Simulation summary

Task: estimate the r²SCAN result for a manganese dopant on an iridium site (MnIr) in NaPbIrH6 [F-43m, No. 216] (1/4 substitution).
Answer: ΔE_sub 2.65 eV

Task: estimate the PET-OMat-S (machine-learned potential) result for a chromium dopant on an indium site (CrIn) in epsilon-indium sulphide (1/12 substitution).
Answer: ΔE_sub -0.12 eV

Task: estimate the r2SCAN+rVV10 result for Ga substituting for Mn in MnIn2GeO6 [R3] (1 in 4).
Answer: ΔE_sub 1.23 eV

Task: estimate the rVV10 result for a platinum dopant on a bismuth site (PtBi) in paraguanajuatite (bismuth triselenide) (1/14 substitution).
Answer: ΔE_sub 1.36 eV

Task: estimate the GGA-PBEsol result for Au substituting for Ni (site 2 of 3) in PdNi6 [I4/mmm] (1 in 30).
Answer: ΔE_sub 0.39 eV

Q: What does LDA give for a cobalt dopant on a zinc site (Co_Zn) (site 1 of 2) in alpha-trizinc divanadate (1/6 substitution) (remark: doubtful: it includes the strain energy of another functional's geometry)?
A: The ΔE_sub is 2.03 eV.

Task: estimate the SevenNet-l3i5 (machine-learned potential) result for Hf substituting for Zr (11-fold site) in Zr2Sn [P63/mmc] (1 in 24).
Answer: ΔE_sub 0.23 eV

Task: estimate the r2SCAN+D3(BJ)-ATM result for a calcium dopant on a barium site (CaBa) in Ba2LaNbO6 [C2/m, No. 12] (1/6 substitution).
Answer: ΔE_sub 0.47 eV

Task: estimate the optPBE-vdW result for an aluminum dopant on a silicon site (AlSi) in Ge5Si [P31m, No. 157] (1/6 substitution) (remark: doubtful).
Answer: ΔE_sub -0.01 eV

Task: estimate the r²SCAN result for a lanthanum dopant on an yttrium site (LaY) (site 1 of 2) in Y3Sc2InN6 [C2/m, No. 12] (1/9 substitution) (remark: doubtful: the cells may differ in a second way, such as a distortion that only some of them made, so their differences needn't come from the stated change).
Answer: ΔE_sub 1.78 eV

Task: estimate the MS0 result for a bismuth dopant on a tellurium site (BiTe) (6-fold site) in AgTeO3 [P21/m, No. 11] (1/8 substitution) (remark: doubtful: it includes the strain energy of another functional's geometry).
Answer: ΔE_sub 1.65 eV

Task: estimate the r2SCAN+SOC result for a cadmium dopant on an antimony site (CdSb) in Sc4BiSb2 [I-42d, No. 122] (1/8 substitution) (remark: doubtful: it includes the strain energy of another functional's geometry).
Answer: ΔE_sub 2.03 eV